Simulation summary

Within PBEsol, the (100) surface of Ti3CoSi2 in Pnnm (12.6 Å film) is found to have a total magnetic moment per atom of 0.14 Bohr magnetons per atom.
Within r2SCAN+D3(BJ), cubic Mo in Im-3m, #229 is found to have a mean density of states in a window of roughly ±0.4 eV centred on E_F of 0.615 states/eV per atom.
triclinic Ta3NbP8 in P1, #1 was studied in r2SCAN, where its ΔH_mix relative to NbP2 (C2/m) and TaP2 (C2/m) equals -0.408 meV per atom.
Within PBEsol, tetragonal IrRh2Pt12 in I4/m, #87 is found to have a mean density of states in a window of roughly ±0.4 eV centred on E_F of 1.514 states/eV per atom and a ΔH_mix relative to RhPt4 (I4/m) and IrPt4 (I4/m) of -1.452 meV per atom.
A neutral silicon vacancy (next to 7 Nb, 1 Pt and 1 Si) in monoclinic Nb2PtSi2 in C2/m, #12 (30-atom cell, from the pure elements) was studied in PBEsol, where its formation energy E_f equals 2.21 eV.
Within PBEsol+D3, a neutral sulfur antisite on the gallium site (next to 1 Ga, 2 S and 1 Se) in a sheet of Ga2SeS (32-atom cell) is found to have a total spin moment m_s of the cell of 1 μB and a maximum local spin moment of 0.257 μB.
Within r2SCAN, Ag substituting for Pd in LaRhPdGa2 in I-4m2 (1 in 5) is found to have a mean density of states in a window of roughly ±0.4 eV centred on E_F of 0.633 states/eV per atom.
The (11-20) surface of Ti2NAs in R3m (6.3 Å film) was studied in r2SCAN, where its average nearest-neighbor distance ⟨d_NN⟩ equals 2.109 Å, its vertical distance between the film's topmost and bottommost nuclei equals 5.723 Å and its closest atom–atom distance equals 1.939 Å.
Within r2SCAN+rVV10, the (11-20) surface of BaLaNO in R3m (5.7 Å film) is found to have a specific surface energy of 1.31 J/m2.
Within r2SCAN, a neutral selenium antisite on the sulfur site in a sheet of ZnPSeS2 (30-atom cell) is found to have an electron affinity (EA) of 3.70 eV.
Within r2SCAN+D3(BJ), neutral interstitial tellurium in monoclinic Mo2S3Te in P2/m, #10 (24-atom cell, from the pure elements) (remark: doubtful: the cell, or its vacuum, may be too small for this result) is found to have a formation energy E_f of 2.44 eV.
Within r2SCAN, a tetragonal Sr3CaS4(110) slab in P4/mmm, #123 (11.8 Å film) is found to have a specific surface energy of 0.45 J/m2.
The (001) surface of BaSiSe3 in C2/m (10.7 Å film) was studied in HSE06, where its specific surface energy equals 0.11 J/m2.
Within rev-vdW-DF2, an ultrathin sheet of rhombohedral CrSiTe3 in R-3, #148 (1 layer) is found to have a maximum local spin moment of 3.024 μB.
a rhombohedral CaZnSbH(11-20) slab in R3m, #160 (6.4 Å film) was studied in HSE06, where its calculated E_g (direct) equals 1.818 eV.
Within PET-OMAD-S+D3(BJ) (machine-learned potential), an orthorhombic CsPb2Cl5(100) slab in Immm, #71 (8.7 Å film) is found to have a specific surface energy of 0.34 J/m2.
a tetragonal MnAg3Se4(100) slab in I-42m, #121 (11.7 Å film) was studied in AM05, where its mean density of states in a window of roughly ±0.2 eV centred on E_F equals 0.460 states/eV per atom, its spin polarization P close to the Fermi level equals 51.55 % and its maximum local spin moment equals 3.240 μB.
monoclinic Sn2PtS6 in C2/m, #12 was studied in SevenNet-l3i5+D3(BJ) (machine-learned potential) (remark: without LO-TO splitting), where its highest optical phonon frequency at Γ equals 321 cm⁻¹.
a tetragonal Cu2MnSiS4(100) slab in I-42m, #121 (7.9 Å film) was studied in HSE06, where its calculated band gap E_g equals 0.00 eV.
a hexagonal Zr3In(0001) slab in P6_3/mmc, #194 (10.3 Å film) was studied in vdW-DF3-opt2, where its mean density of states in a window of roughly ±0.2 eV centred on E_F equals 1.572 states/eV per atom.
Within PBEsol, tetragonal MgAgBi in P4/nmm, #129 is found to have a calculated band gap E_g of 0.00 eV.
Within vdW-DF-cx, gold replacing boron in cubic BAs (1 in 27) is found to have a total spin moment m_s of the cell of 0.079 μB and a maximum local spin moment of 0.015 μB.
Within HSE06, tetragonal LaCoC in P4_2/mmc, #131 is found to have a mean density of states in a window of roughly ±0.4 eV centred on E_F of 0.403 states/eV per atom.
Within r2SCAN, monoclinic Mg2Cd3Zn3S8 in Pm, #6 is found to have an a-axis lattice constant of 6.483 Å, a unit-cell edge length b of 3.973 Å and a c-axis lattice parameter of 13.94 Å.